First-principles data

AlN [P6_3mc], C on N's site at the threading screw (c-type) dislocation, b = [0001], line direction [0001], lowest-energy core found, one defect every 10.0 Å along the line by dielectric-dependent r2SCAN hybrid on r2SCAN geometries (remark: the same calculation in r2SCAN missed its lab check in Si) → segregation energy to the dislocation for charge state -1, sign chosen so that positive means attraction 1.54 eV
interstitial Cu near the interface of amorphous Al2O3 on amorphous InGaZnO4, 1.2 Å into the amorphous InGaZnO4 from interface 1, bonded to 4 O at charge +3, bonded to 3 O at charge +1 by HSE06 (remark: one site in one model; one charge is only metastable; the glass itself may hold the carrier; not converged with the cell's size) → vertical trap level ET − EV(a-InGaZnO4) for charge +3 → +2 1.17 eV, reorganization energy in the final charge state, q = +3 → +2 1.24 eV, configuration coordinate displacement ΔQ for the +3/+2 transition 4.3 amu^½ Å
vacant Ga site near the interface of pseudomorphic Al0.25Ga0.75N on GaN(0001), distance 4.2 Å into the Al0.25Ga0.75N from interface 1, Ga-face GaN(0001) against Al0.25Ga0.75N, site coordinated by 4 N by r2SCAN (remark: one site in one model; the defect moves or rebonds away from this site; not converged with the cell's size; the same calculation in HSE06 missed its lab check) → (+3/0) charge transition level above the VBM of GaN 0.05 eV
Si(100)-(2×1), with one H on each dimer atom, Ni atom (in C8H18N2Ni; bonded to H and 2 N, and to 2 Si of the surface) of the adsorbed product of the step Si-H* + Ni(iPr-amd)2 → Si-Ni(iPr-amd)* + HiPr-amd (iPr-amd = N,N'-diisopropylacetamidinato), coverage 0.85 per nm² by HSE06 ΔSCF on r2SCAN+rVV10 geometries (remark: its lab check passed, but had no case like this; its calibration, in a metal, may not carry over; the product may have lower forms; less sure for a transition metal in a compound) → binding energy Eb of the nickel 2p3/2 level with respect to the vacuum level of the surface without adsorbates (calibrated to one measured line) 858.30 eV
OH⁻ attack on a SiF3-OSi(OH)3 cluster representing SiO2 with Si–O bond rupture in aqueous medium, with 2 extra explicit water molecules and 1 M etchant, via an associative route by DLPNO-CCSD(T)/CBS//B3LYP-D4 plus ωB97M-V/SMD solvation (remark: this method missed its lab check) → effective activation Gibbs energy at 25 °C (maximum rise above the lowest preceding minimum, reactants included) 86.6 kJ mol⁻¹, log10 of the per-bond transition state theory rate in s⁻¹ at 25 °C in 1 M etchant -2.4
Si32P4O74 model of phosphosilicate glass with one phosphorus atom per eight silicon atoms, reaction Si-O + CH3OH → Si-OCH3 + H-O of one molecule with one Si-O bond, one 1.63 Å bond chosen for a low-energy saddle point, first coordination shell 4 O around the attacked Si and 1 P + 1 Si around the leaving O, whose bond angle is 155° by transition-state theory on r2SCAN+rVV10 (remark: not checked against measurements; the glass is a bond-switching model; rough, as the saddle's unstable mode wasn't resolved; no tunnelling or back reaction) → log10 of the pre-exponential factor in s⁻¹ at 25 °C, including the zero-point contribution 13.5, log10 of the first-order rate constant in s⁻¹ at 400 °C for a molecule adjacent to the bond 7.7, log10 of the rate in s⁻¹, normalized per bond, at the equilibrium gas loading for 1 bar and 400 °C 1.3, log10 of the pre-exponential factor in s⁻¹ at 400 °C, including the zero-point contribution 13.2, log10 of the first-order rate constant in s⁻¹ at 900 °C for a molecule adjacent to the bond 10.0, log10 of the rate in s⁻¹, normalized per bond, at the equilibrium gas loading for 1 bar and 900 °C 2.3
h-BN [P6_3/mmc], Be dopant on a B site (BeB), at the measured lattice, charge 0, spin 1/2, about C2v symmetry, nucleus: B with 3 N at 1.44 to 1.45 Å, 1.44 Å from the atom with the most spin, mean of 2 alike by HSE06 → ¹¹B quadrupolar coupling constant CQ 3.72 MHz, quadrupolar asymmetry parameter ηQ 0.10, atomic spin population (Voronoi partitioning) -0.011 electrons, net s-electron spin within the atom's projector augmented-wave sphere -0.004 electrons, p-projected spin magnetization within the atom's PAW sphere -0.015 electrons
reaction Ru(C6H6)(tmm)* → Ru(C6H6)* + tmm* on Ru(0001) precovered with 10.1 H per nm², 1.59 nm² cell, tmm: trimethylenemethane by optB88-vdW//rev-vdW-DF2 (remark: the same calculation in rev-vdW-DF2 missed its lab check on clean surfaces' barriers; the barrier may be too high, as the path starts above the reactants' lowest state; the search may have missed a lower arrangement of the layer; the path may rise further; any barrier to entering the layer is left out; only an estimate, as no saddle converged) → ETS − E(gas-phase reactant) -0.69 eV
InAlP2 (P-4m2) with Si replacing 1.56% of the P atoms, i.e. 3.4×10²⁰ Si atoms per cm³, ordered-alloy model without spin-orbit coupling, periodic arrangement of neutral dopant atoms, undoped bulk r2SCAN cell dimensions by TASK on r2SCAN geometries (remark: not checked against measurements) → impurity potential seen by holes 0.17 eV from EV at a crystal momentum transfer of 0.48 Å⁻¹ (rms matrix element × V_cell) 220 eV Å³
a Ga vacancy near the interface of HfO2 on GaAs(110), 5.0 Å into the GaAs from interface 2, the lower (110) face of GaAs against HfO2, at a site bonded to 4 As by HSE06 (remark: one site in one model; a metastable level; the defect moves or rebonds away from this site; this method missed its lab check) → trap energy ET − EV for the +1/0 transition, with respect to the a-HfO2 valence band 3.98 eV, trap depth below the conduction band of amorphous HfO2, +1/0 transition 1.57 eV
overlayer of Al2O3 on (001)-oriented GaSb terminated by gallium atoms, Ga atom (bonded to 1 H at 1.74 Å, 2 O at 1.88 to 1.97 Å and 1 Sb at 2.54 Å; 0.8 Å into the GaSb from the interface) in a stack by HSE06 (remark: one small model of the interface) → IAO atomic charge of gallium in the electronic ground state 0.54 e
C-type Y2O3, Si dopant on an Y site complexed with a Ca dopant on an Y site (SiY–CaY), charge -1, spin 1/2, on the Y site with 6 O at a mean 2.28 Å and the Y site with 6 O at a mean 2.28 Å, about C1 symmetry, nucleus: Y with 6 O at 2.20 to 2.66 Å, with the most spin by HSE06 (remark: this charge is never the stable one) → atomic spin population (Voronoi partitioning) 0.231 electrons, net s-electron spin within the atom's projector augmented-wave sphere 0.017 electrons, p-projected spin magnetization within the atom's PAW sphere 0.035 electrons, d-orbital spin population in the atom's PAW sphere 0.101 electrons, f component of the site's PAW-sphere spin magnetisation 0.002 electrons